{"formula": "reaction Co(iPr-amd)2* → Co(CH3CH(CH2)NC(CH3)NCH(CH3)CH3)(iPr-amd)* + H* on Co/Si-terminated CoSi(100) precovered with 10.2 H per nm²", "case": "1.56 nm² cell, iPr-amd: N,N'-diisopropylacetamidinate", "xc": "harmonic transition-state theory on r2SCAN+rVV10//rev-vdW-DF2", "remark": "the same calculation in rev-vdW-DF2 missed its lab check on clean surfaces' barriers; the energy of spin polarization is rev-vdW-DF2's; the slab's lower magnetic state isn't used; may be too fast, as any rise to the separated fragments isn't counted; may be bound too weakly, as this method favours another spin", "log10 of the reactive sticking probability at 300 °C, assuming no blocking by the layer": -1.8}
{"formula": "amorphous ternary oxide containing indium and gallium in a mole ratio of 1 to 1", "case": "defect-free", "xc": "HSE06 on r2SCAN geometries", "remark": "such values missed their lab check; a learned potential made the glass", "mean absolute ¹⁷O quadrupolar coupling constant C_Q averaged over 8 quenched samples [MHz]": 4.37, "site-averaged absolute NQCC (C_Q) of O-17, minimum among 8 quenched structures [MHz]": 4.10, "mean ¹⁷O QCC magnitude (C_Q, highest of 8 quenched configurations) [MHz]": 4.62, "1σ spread in mean magnitude of C_Q for ¹⁷O between 8 independently quenched samples [MHz]": 0.19, "mean size of the quadrupole coupling C_Q of ⁷¹Ga, mean over 8 quenched samples [MHz]": 17.2, "mean size of the quadrupole coupling C_Q of ⁷¹Ga, lowest of 8 quenched samples [MHz]": 15.9}
{"formula": "amorphous In-Ga-Zn-O (In:Ga:Zn = 1:3:2)", "case": "O atom (bonded to 1 In, 1 Ga and 2 Zn; 2.88 Å from the defect) at an O vacancy (charge +2; the missing O was bonded to 2 Ga and 1 Zn; nearest metals Ga at 1.9 Å, Zn at 2.1 Å, Ga at 2.6 Å, Ga at 3.2 Å and Zn at 3.3 Å)", "xc": "HSE06 on r2SCAN geometries", "remark": "such values missed their lab check; a learned potential made the glass", "¹⁷O QCC (C_Q) [MHz]": 2.85}
{"formula": "amorphous form of ZrF₄", "case": "reaction ZrBr3* + F* + HBr(g) → ZrBr4* + HF(g) at a top Zr atom (originally bonded to 6 F), cell area 1.39 nm²", "xc": "ωB97M-V//r2SCAN+rVV10", "remark": "not checked against measurements; a state may be metastable; one site of one small amorphous model", "reaction energy of the ligand's uptake [eV]": 0.75}